| crystal | case | method | remark | electronic contribution to the reaction energy [eV] | Gibbs free energy change at 200 °C for gaseous reactants and products each at 1 bar [eV] | Gibbs free energy change at 300 °C for gaseous reactants and products each at 1 bar [eV] | Gibbs free energy change at 400 °C for gaseous reactants and products each at 1 bar [eV] |
|---|---|---|---|---|---|---|---|
| reaction Cu(acac)2(g) + H2(g) → Cu(s) + 2 Hacac(g) | Hacac: acetylacetone (enol), acac: acetylacetonate | optB88-vdW//rev-vdW-DF2 | this method missed its lab check, putting depositions too far uphill | -1.07 | -1.11 | -1.14 | -1.17 |
| reaction Pt(CH3)3Cp(g) + 8 H2O(g) → Pt(s) + 8 CO(g) + 15 H2(g) | - | RPBE//rev-vdW-DF2 | this method missed its lab check, putting depositions too far uphill | 11.67 | 0.13 | -1.63 | -3.41 |
| reaction Co(iPr-amd)2(g) + 6 HCHO(g) → Co(s) + 6 C2H2(g) + 4 HCN(g) + 6 CO(g) + 15 H2(g) | iPr-amd: N,N'-diisopropylacetamidinate | r²SCAN+rVV10//rev-vdW-DF2 | this method missed its lab check, putting depositions too far uphill | 29.99 | 9.91 | 6.53 | 3.12 |
| reaction WCl6(g) + 3/2 N2H4(g) → W(s) + 3/2 N2(g) + 6 HCl(g) | - | r²SCAN+rVV10//rev-vdW-DF2 | this method missed its lab check, putting depositions too far uphill | 1.06 | -3.02 | -3.72 | -4.42 |